compound, space group, method, V/N [Å^3/atom]
Sr3CrFeO6 (strontium chromium iron oxide), R-3c, PBE+U, 14
Sr2F3Cl, R3m, SevenNet-0 (machine-learned potential), 21